First-principles data

1. trigonal ordered In0.5Ga0.5P0.5Sb0.5 (11-20) (P3m1), film thickness 4.2 Å: r²SCAN EA 3.82 eV
2. trigonal PbI2 (lead diiodide) (P3m1), freestanding sheet, 1-layer-thick film: LDA EA 4.16 eV
3. Cu2CdSiS3Se (Cm), (010) surface, 7.7 Å film: HISS EA 3.78 eV
4. RbAg2Cl3, thin (010)-oriented layer, around 8 Å in thickness, indices relative to the ordered structure's axes: HISS EA 2.63 eV
5. hexagonal ordered Cs0.5Rb0.5YSe2 (11-20) (P-6m2), film thickness 4.2 Å: r²SCAN EA 2.18 eV
6. ZrGe2O6, thin (10-11)-oriented layer, ca. 12 Å thick, in the ordered crystal's own setting, outermost O sites occupied by S: r²SCAN EA 3.77 eV
7. monoclinic Sb2Se3 (antimony(III) selenide) (P2_1/m), (010) slab, film thickness 4.0 Å: r²SCAN EA 3.63 eV; vs lab value: Sb2Se3 (Pnma): electron affinity 4.15 eV
8. hexagonal YSeF (yttrium selenide fluoride) (P6_3/mmc), (10-10) slab, film thickness 10.5 Å: HISS+SOC EA 3.88 eV
9. monoclinic KGdPdO3 (100) (C2/m), film thickness 12.5 Å: HSEsol EA 1.88 eV
10. tetragonal Cs2NiCl5 (100) (I4mm), film thickness 7.2 Å: GGA-PBEsol EA 5.36 eV
11. monoclinic Hf2Zr2SnS10 (C2/m), freestanding sheet, 1-layer-thick film: HISS EA 5.35 eV
12. rhombohedral KTlO2 (11-20) (R-3m), film thickness 3.4 Å: LAK EA 2.72 eV
13. orthorhombic La3ScO6 (010) (Amm2), film thickness 4.7 Å: HSE06 EA 2.36 eV
14. monoclinic HfPt2Se3Te3 (Cm), freestanding sheet, layer count 2: EV93 EA 4.05 eV
15. MgSb2F8, freestanding sheet: HSE12s EA 1.16 eV
16. CsAgCl2, thin (001)-oriented layer, about 11 Å thick, with gold in place of the outermost silver: optB88-vdW EA 3.86 eV
17. tetragonal ordered Cd0.2Zn0.8S0.2Se0.8 (100) (I-4m2), film thickness 8.0 Å: HSE12 EA 3.49 eV
18. rhombohedral ordered Mg0.5Cd0.25Zn0.25Te (11-20) (R3m), film thickness 9.0 Å: HSE06 EA 3.24 eV
19. monoclinic Ca2CuF8 (100) (C2/m), film thickness 8.9 Å: GGA-PBEsol EA 6.84 eV
20. orthorhombic Ag2BiSbSe4 (110) (Imma), film thickness 11.4 Å: SG4 EA 3.77 eV
21. trigonal ordered Cd0.25Hg0.5Zn0.25S (11-20) (P3m1), film thickness 4.0 Å: r²SCAN EA 3.88 eV
22. tetragonal ordered In0.5Ga0.5Sb (110) (I-42d), film thickness 11.2 Å: r²SCAN EA 3.94 eV
23. trigonal As2Se3 (arsenic(III) selenide) (P-3m1), freestanding sheet, 1-layer-thick film: MS1 EA 4.49 eV
24. NaHgPS4 (I-4), (100) surface, 6.3 Å film: HSE06 EA 3.06 eV